Relaxed structures from a DFT study of Bi on As's site at the perfect screw dislocation in GaAs (F-43m)

They can include metastable forms and reference structures, such as a clean host or a free molecule. Learned potentials proposed many of the starting structures, and made any amorphous part.

The defect in the dipole's cell (As287BiGa288), relaxed in r2SCAN:
576
Lattice="21.2493 -19.6576 2.0034 20.655 19.6576 -2.0062 0 0 16.0337" pbc="T T T"
Ga 30.114 10.232 -0.984
As 27.785 9.456 -0.774
Ga 13.843 6.887 -0.675
As 13.847 9.339 -0.73
As 25.471 6.188 -0.608
Ga 16.159 10.178 -0.58
Ga 23.126 10.262 -0.579
Ga 25.43 13.556 -0.594
As 18.512 6.127 -0.512
Ga 20.822 6.969 -0.508
As 20.812 9.423 -0.529
As 16.158 12.633 -0.521
As 23.114 12.718 -0.499
Ga 18.465 13.479 -0.445
As 18.441 15.934 -0.278
Ga 20.739 16.789 -0.266
Ga 40.723 0.407 0.047
As 20.656 19.239 -0.002
As 38.439 -0.45 0.051
Ga 5.785 0.482 0.12
Ga 33.881 0.388 0.257
Ga 14.119 -2.953 0.373
Ga 27.981 -2.789 0.373
As 5.687 2.921 0.39
Ga 36.015 3.66 0.454
As 33.708 2.829 0.608
Ga 8.003 3.693 0.622
As 11.851 -3.881 0.69
As 8.011 6.157 0.736
Ga 11.813 -6.296 0.768
Bi 31.43 -0.579 0.799
As 30.435 -6.967 0.858
Ga 31.306 6.933 0.875
As 10.345 9.387 0.997
As 31.295 9.395 0.967
As 9.462 -6.971 1.115
Ga 28.978 3.672 1.111
As 28.983 6.137 1.121
Ga 10.332 6.93 1.069
Ga 32.78 -6.272 1.286
As 12.724 2.785 1.326
Ga 12.687 10.12 1.259
Ga 26.621 10.275 1.269
As 32.785 -3.839 1.43
As 15.017 6.091 1.377
Ga 24.305 6.996 1.41
As 17.325 9.38 1.441
As 24.3 9.453 1.405
As 26.618 12.737 1.36
Ga 7.035 -2.769 1.534
As 26.668 2.902 1.474
Ga 15.028 3.634 1.511
As 21.991 6.161 1.5
Ga 17.332 6.924 1.472
Ga 19.637 10.221 1.48
Ga 15.001 13.428 1.49
Ga 21.932 13.518 1.534
As 4.735 -3.642 1.596
Ga 22.012 3.706 1.619
As 19.623 12.675 1.553
Ga 35.068 -2.947 1.69
As 10.706 -0.567 1.657
Ga 26.739 0.453 1.7
As 19.709 2.856 1.655
As 21.894 15.97 1.71
As 24.434 -0.385 1.888
Ga 12.94 0.37 1.909
Ga 19.788 0.408 1.939
As 17.497 -0.45 2.006
Ga 2.279 0.44 2.02
As 35.091 -0.495 2.136
As 6.949 -0.334 2.105
Ga 37.351 0.381 2.129
As 20.008 -16.8 2.309
Ga 22.311 -15.95 2.317
As 22.203 -3.679 2.267
Ga 17.565 -2.9 2.261
Ga 24.504 -2.823 2.295
As 22.288 -13.495 2.448
As 19.931 -6.976 2.434
Ga 22.242 -6.134 2.435
As 15.266 -3.751 2.395
As 37.193 2.829 2.409
Ga 4.535 3.732 2.412
Ga 17.646 -12.72 2.498
Ga 24.6 -12.659 2.518
As 17.632 -10.266 2.542
As 24.599 -10.201 2.545
Ga 19.945 -9.431 2.49
Ga 15.279 -6.205 2.533
As 15.332 -13.544 2.598
As 26.924 -6.903 2.598
As 29.291 -3.635 2.576
Ga 10.608 -2.913 2.609
Ga 26.913 -9.359 2.677
As 9.173 3.01 2.724
Ga 32.529 3.636 2.716
Ga 12.968 -9.481 2.753
As 12.969 -7.03 2.768
Ga 29.262 -6.101 2.788
As 32.485 6.1 2.826
Ga 30.117 10.236 3.019
Ga 9.069 0.606 3.071
As 30.173 2.926 3.101
As 11.526 6.102 3.143
Ga 8.289 -6.101 3.184
Ga 30.067 0.515 3.238
Ga 11.522 3.637 3.229
Ga 27.81 6.954 3.183
As 27.798 9.423 3.221
As 33.958 -7.105 3.293
As 13.844 9.352 3.314
As 8.312 -3.63 3.365
Ga 31.598 -3.01 3.427
As 25.482 6.172 3.392
Ga 13.848 6.899 3.354
Ga 16.159 10.181 3.44
Ga 23.121 10.254 3.427
Ga 25.425 13.549 3.405
Ga 25.497 3.719 3.493
As 18.502 6.116 3.496
Ga 20.814 6.961 3.498
As 20.807 9.416 3.478
As 16.152 12.636 3.508
As 23.111 12.709 3.507
As 16.213 2.814 3.573
As 23.19 2.887 3.63
Ga 18.525 3.661 3.625
Ga 18.459 13.482 3.576
As 36.247 -3.775 3.666
Ga 3.538 -2.831 3.664
Ga 38.54 -2.909 3.762
As 27.872 -0.4 3.786
As 18.426 15.935 3.754
Ga 20.724 16.792 3.758
As 20.983 -0.419 3.944
Ga 16.256 0.374 3.949
Ga 23.273 0.438 3.874
As 3.377 -0.392 4.011
As 13.93 -0.482 4.058
As 38.529 -0.459 4.065
Ga 5.645 0.44 4.087
Ga 40.797 0.407 4.065
As 20.651 19.24 4.061
Ga 21.035 -2.866 4.238
Ga 33.969 0.365 4.183
As 23.481 -16.768 4.298
Ga 18.842 -15.984 4.349
As 18.737 -3.722 4.277
Ga 18.765 -6.175 4.432
As 25.695 -3.646 4.365
Ga 14.073 -2.926 4.38
Ga 28.016 -2.833 4.43
As 5.709 2.909 4.401
As 18.815 -13.529 4.481
As 25.765 -13.472 4.53
Ga 21.125 -12.689 4.463
As 21.112 -10.233 4.497
Ga 23.427 -9.397 4.532
As 16.456 -7.017 4.523
As 23.416 -6.939 4.466
As 31.765 -0.667 4.479
Ga 36.005 3.638 4.473
Ga 14.155 -12.755 4.647
Ga 16.462 -9.47 4.563
Ga 25.732 -6.105 4.554
As 33.695 2.79 4.648
Ga 28.078 -12.654 4.7
As 14.149 -10.305 4.711
As 28.081 -10.201 4.706
As 11.741 -3.664 4.674
Ga 7.997 3.834 4.683
Ga 11.758 -6.149 4.768
As 7.99 6.256 4.76
Ga 30.41 -9.43 4.945
As 30.423 -6.977 4.867
Ga 31.297 6.936 4.886
As 10.343 9.411 5.007
As 31.292 9.397 4.971
As 9.452 -6.955 5.128
Ga 10.337 6.953 5.075
Ga 28.967 3.668 5.225
As 28.978 6.136 5.16
Ga 32.777 -6.331 5.263
Ga 12.669 10.177 5.291
Ga 26.614 10.269 5.255
As 32.821 -3.92 5.385
As 12.718 2.734 5.365
As 15.015 6.069 5.394
Ga 24.305 6.985 5.41
As 24.298 9.442 5.405
As 26.605 12.725 5.359
Ga 7.054 -2.809 5.508
As 26.649 2.906 5.505
Ga 15.027 3.606 5.532
As 21.991 6.154 5.501
Ga 17.329 6.916 5.484
As 17.326 9.374 5.454
Ga 19.639 10.218 5.489
Ga 14.978 13.445 5.51
Ga 21.94 13.52 5.542
As 4.74 -3.656 5.597
Ga 22.013 3.701 5.618
As 19.63 12.674 5.564
Ga 35.083 -2.968 5.681
Ga 9.031 0.556 5.677
As 19.709 2.852 5.653
As 21.905 15.975 5.718
Ga 26.71 0.465 5.776
As 17.501 -0.459 5.942
As 24.413 -0.387 5.918
Ga 19.786 0.403 5.896
As 6.823 -0.388 6.037
As 35.156 -0.518 6.078
Ga 12.843 0.328 6.122
Ga 2.285 0.441 6.085
Ga 37.393 0.375 6.102
As 20.02 -16.801 6.318
Ga 22.318 -15.953 6.324
As 22.204 -3.682 6.279
Ga 17.558 -2.906 6.252
Ga 24.506 -2.827 6.308
As 19.929 -6.979 6.448
Ga 22.241 -6.137 6.447
As 15.26 -3.759 6.373
As 37.202 2.815 6.415
Ga 4.533 3.732 6.397
As 22.295 -13.498 6.457
Ga 17.639 -12.728 6.509
Ga 24.605 -12.659 6.53
Ga 19.942 -9.434 6.502
Ga 15.278 -6.212 6.527
As 15.326 -13.563 6.616
As 17.628 -10.272 6.556
As 24.594 -10.206 6.553
As 26.904 -6.929 6.604
As 29.239 -3.667 6.593
Ga 12.963 -9.479 6.728
Ga 26.912 -9.386 6.682
As 12.96 -7.025 6.715
As 9.169 2.87 6.657
Ga 29.227 -6.122 6.792
Ga 10.605 -3.016 6.821
Ga 32.442 3.633 6.763
As 32.467 6.101 6.835
As 31.687 -0.629 7.013
Ga 30.11 10.234 7.026
As 10.69 -0.591 7.078
As 11.511 6.102 7.144
Ga 8.268 -6.112 7.199
As 30.119 2.855 7.213
Ga 11.48 3.64 7.204
Ga 27.778 7.011 7.176
As 27.781 9.458 7.22
As 33.912 -7.029 7.343
Ga 31.569 -3.052 7.268
As 13.841 9.354 7.313
As 8.269 -3.655 7.402
As 25.47 6.177 7.401
Ga 13.84 6.896 7.356
Ga 16.156 10.184 7.447
Ga 23.13 10.258 7.431
Ga 25.434 13.555 7.411
Ga 25.479 3.723 7.524
As 18.515 6.122 7.503
Ga 20.826 6.963 7.504
As 20.817 9.418 7.485
As 16.147 12.64 7.514
As 23.119 12.714 7.514
As 16.242 2.813 7.587
As 23.171 2.889 7.64
Ga 18.539 3.67 7.63
Ga 18.456 13.481 7.581
As 36.197 -3.761 7.706
Ga 3.553 -2.823 7.667
Ga 38.495 -2.904 7.787
As 18.418 15.935 7.756
Ga 20.72 16.787 7.76
As 20.914 -0.42 7.948
As 27.761 -0.403 7.855
Ga 16.425 0.378 7.944
Ga 23.203 0.439 7.875
As 14.183 -0.504 8.04
As 3.482 -0.381 8.038
Ga 33.808 0.309 7.998
As 20.633 19.234 8.047
As 38.423 -0.459 8.119
Ga 40.711 0.4 8.1
Ga 5.786 0.484 8.146
Ga 21.016 -2.867 8.24
Ga 29.951 0.567 8.244
As 23.478 -16.764 8.315
As 18.716 -3.72 8.282
Ga 18.845 -15.986 8.356
Ga 18.752 -6.175 8.44
As 25.68 -3.659 8.378
Ga 14.119 -2.953 8.387
As 5.689 2.925 8.41
As 18.815 -13.534 8.488
As 25.769 -13.469 8.544
Ga 21.124 -12.694 8.468
As 21.111 -10.24 8.505
Ga 23.424 -9.402 8.542
As 16.44 -7.012 8.532
As 23.409 -6.948 8.477
Ga 27.985 -2.811 8.455
Ga 35.977 3.614 8.464
Ga 16.449 -9.469 8.572
Ga 25.723 -6.113 8.565
As 33.667 2.744 8.623
Ga 8.005 3.699 8.641
Ga 14.136 -12.744 8.653
Ga 28.076 -12.629 8.747
As 14.128 -10.281 8.717
As 28.079 -10.18 8.735
As 11.851 -3.881 8.704
Ga 11.812 -6.295 8.784
As 8.013 6.165 8.754
As 30.403 -6.947 8.876
Ga 31.291 6.962 8.895
Ga 30.412 -9.41 8.96
As 10.341 9.404 9.012
As 31.295 9.418 8.982
As 9.461 -6.969 9.127
Ga 10.335 6.942 9.085
Ga 28.943 3.843 9.176
As 28.94 6.264 9.16
Ga 32.7 -6.134 9.289
As 12.727 2.784 9.342
Ga 12.661 10.203 9.269
Ga 26.616 10.289 9.269
As 32.647 -3.651 9.445
As 15.024 6.087 9.393
Ga 24.303 7 9.418
As 24.301 9.455 9.415
As 26.619 12.746 9.366
Ga 7.039 -2.769 9.548
As 26.656 2.912 9.51
Ga 15.033 3.63 9.527
As 21.992 6.158 9.512
Ga 17.338 6.922 9.488
As 17.331 9.378 9.458
Ga 19.643 10.217 9.495
Ga 14.969 13.471 9.506
Ga 21.938 13.513 9.547
As 4.74 -3.643 9.608
Ga 22.006 3.704 9.632
As 19.629 12.672 9.566
Ga 34.984 -2.916 9.697
As 10.711 -0.566 9.671
As 19.704 2.853 9.668
As 21.897 15.965 9.722
Ga 26.569 0.441 9.794
As 24.306 -0.394 9.927
Ga 12.947 0.369 9.923
Ga 19.773 0.406 9.944
As 17.487 -0.454 10.016
As 34.798 -0.484 10.106
As 6.957 -0.334 10.123
Ga 2.263 0.437 10.053
Ga 37.145 0.364 10.125
As 20.007 -16.805 10.331
Ga 22.311 -15.953 10.338
As 22.182 -3.692 10.282
Ga 17.564 -2.903 10.275
Ga 24.476 -2.83 10.309
As 15.265 -3.75 10.409
As 37.159 2.816 10.423
Ga 4.534 3.732 10.432
As 22.287 -13.498 10.467
Ga 17.629 -12.741 10.512
Ga 24.598 -12.661 10.538
Ga 19.935 -9.443 10.507
As 19.921 -6.987 10.452
Ga 15.28 -6.203 10.549
Ga 22.23 -6.144 10.454
As 15.313 -13.579 10.61
As 17.622 -10.283 10.558
As 24.595 -10.202 10.564
As 26.906 -6.903 10.62
As 29.232 -3.621 10.608
Ga 10.611 -2.911 10.625
Ga 26.908 -9.359 10.699
As 9.177 3.012 10.74
Ga 32.462 3.654 10.728
Ga 12.969 -9.472 10.77
As 12.97 -7.023 10.784
Ga 29.232 -6.09 10.814
Ga 30.011 0.621 10.765
As 32.481 6.116 10.83
Ga 30.118 10.255 11.039
Ga 9.077 0.607 11.087
As 30.105 3.033 11.125
Ga 8.292 -6.098 11.198
Ga 11.526 3.639 11.244
As 11.528 6.106 11.155
Ga 27.769 7.049 11.206
As 27.782 9.492 11.245
As 33.9 -6.99 11.3
As 13.842 9.371 11.298
As 8.316 -3.628 11.38
As 25.467 6.198 11.411
Ga 13.847 6.912 11.354
Ga 16.158 10.194 11.445
Ga 23.127 10.253 11.443
Ga 25.43 13.545 11.422
Ga 31.45 -2.797 11.489
Ga 25.475 3.743 11.5
As 18.508 6.114 11.512
Ga 20.82 6.958 11.514
As 20.813 9.414 11.493
As 16.148 12.65 11.504
As 23.116 12.708 11.521
As 16.217 2.81 11.59
As 23.172 2.898 11.65
Ga 18.528 3.658 11.643
Ga 18.458 13.488 11.581
As 36.173 -3.73 11.689
Ga 3.542 -2.837 11.677
As 18.42 15.943 11.747
Ga 38.481 -2.897 11.78
As 27.854 -0.308 11.772
Ga 20.721 16.791 11.761
Ga 23.189 0.449 11.903
As 3.385 -0.398 12.026
As 20.926 -0.423 11.968
Ga 16.261 0.373 11.967
As 20.63 19.24 12.041
As 13.934 -0.481 12.076
As 38.376 -0.449 12.074
Ga 5.651 0.439 12.101
Ga 40.69 0.4 12.079
As 23.478 -16.77 12.319
As 18.727 -3.726 12.295
Ga 21.022 -2.87 12.255
Ga 33.65 0.34 12.269
Ga 18.819 -16.001 12.361
Ga 18.761 -6.179 12.45
As 25.661 -3.636 12.384
Ga 14.077 -2.924 12.397
Ga 27.942 -2.735 12.409
As 5.71 2.908 12.417
As 18.8 -13.543 12.497
As 25.765 -13.471 12.548
Ga 21.114 -12.698 12.479
As 21.105 -10.241 12.514
As 16.453 -7.018 12.54
As 23.409 -6.941 12.486
As 31.335 -0.459 12.472
Ga 35.983 3.635 12.48
Ga 16.46 -9.472 12.579
Ga 23.42 -9.399 12.55
Ga 25.724 -6.097 12.579
As 33.67 2.799 12.633
Ga 14.149 -12.753 12.655
Ga 28.08 -12.648 12.719
As 14.149 -10.303 12.724
As 28.084 -10.194 12.725
As 11.744 -3.657 12.691
Ga 7.999 3.834 12.699
Ga 11.761 -6.141 12.784
As 7.992 6.255 12.775
As 30.419 -6.955 12.88
Ga 31.301 6.954 12.898
Ga 30.413 -9.413 12.962
As 10.347 9.411 13.017
As 31.297 9.413 12.987
As 9.455 -6.941 13.146
Ga 10.339 6.954 13.088
Ga 28.928 3.814 13.158
As 28.952 6.243 13.163
Ga 32.737 -6.184 13.293
Ga 12.675 10.18 13.276
Ga 26.61 10.283 13.295
As 12.72 2.734 13.38
As 15.016 6.071 13.396
Ga 24.301 6.997 13.433
As 24.296 9.452 13.431
As 26.604 12.736 13.389
As 32.714 -3.731 13.451
Ga 7.059 -2.81 13.522
As 26.642 2.942 13.503
Ga 15.028 3.607 13.544
As 21.989 6.161 13.525
Ga 17.33 6.917 13.495
As 17.327 9.376 13.459
Ga 19.641 10.219 13.501
Ga 14.987 13.454 13.512
As 4.747 -3.659 13.61
Ga 22.009 3.707 13.642
As 19.632 12.676 13.569
Ga 21.943 13.52 13.554
Ga 35.019 -2.916 13.727
Ga 26.632 0.488 13.729
Ga 9.037 0.556 13.691
As 19.707 2.855 13.678
As 21.909 15.975 13.721
As 24.359 -0.375 13.919
Ga 19.776 0.406 13.934
As 17.495 -0.457 13.971
As 6.831 -0.39 14.05
Ga 12.847 0.329 14.141
Ga 2.272 0.438 14.082
Ga 37.234 0.373 14.142
As 34.935 -0.475 14.163
As 19.996 -16.807 14.333
Ga 22.303 -15.962 14.34
As 22.189 -3.681 14.299
Ga 17.558 -2.904 14.273
Ga 24.482 -2.811 14.323
As 15.261 -3.756 14.392
As 37.177 2.824 14.431
Ga 4.53 3.728 14.411
As 22.287 -13.506 14.472
Ga 17.631 -12.732 14.524
Ga 24.598 -12.664 14.546
Ga 19.939 -9.436 14.519
As 19.926 -6.98 14.466
Ga 15.28 -6.208 14.545
Ga 22.237 -6.136 14.466
As 15.316 -13.564 14.627
As 17.625 -10.275 14.572
As 24.591 -10.209 14.57
As 26.907 -6.929 14.623
As 29.231 -3.669 14.576
Ga 12.968 -9.47 14.743
Ga 26.91 -9.387 14.7
As 12.963 -7.018 14.732
As 9.17 2.869 14.672
Ga 32.493 3.643 14.713
Ga 29.234 -6.122 14.815
Ga 10.607 -3.015 14.84
Ga 30.104 0.451 14.81
As 32.478 6.108 14.844
As 30.148 2.898 15.019
As 10.693 -0.59 15.097
Ga 8.27 -6.108 15.222
Ga 11.48 3.639 15.219
As 11.511 6.1 15.157
Ga 27.785 7.007 15.221
As 33.927 -7.029 15.308
As 8.27 -3.651 15.422
Ga 31.489 -3.008 15.469
Ga 25.48 3.735 15.517
As 16.239 2.818 15.606
As 36.219 -3.75 15.694
Ga 3.558 -2.827 15.678
As 27.871 -0.375 15.694
As 23.177 2.895 15.662
Ga 18.538 3.674 15.652
Ga 38.515 -2.899 15.787
Ga 23.225 0.445 15.91
As 3.482 -0.383 16.035
As 20.93 -0.412 15.981
Ga 16.423 0.382 15.971
As 14.183 -0.503 16.064
As 23.473 -16.768 16.327
As 18.72 -3.715 16.303
Ga 21.019 -2.86 16.265
Ga 18.829 -15.99 16.371
As 25.681 -3.646 16.386
As 18.809 -13.535 16.504
Ga 21.121 -12.695 16.484
As 21.113 -10.238 16.521
As 16.443 -7.007 16.55
As 23.417 -6.941 16.493
Ga 18.754 -6.169 16.458
As 25.766 -13.474 16.558
Ga 16.454 -9.463 16.588
Ga 23.426 -9.398 16.558
Ga 25.735 -6.106 16.58
Ga 14.144 -12.734 16.667
As 14.132 -10.274 16.731
As 28.081 -10.188 16.749
Ga 28.074 -12.636 16.762
Ga 30.416 -9.423 16.975
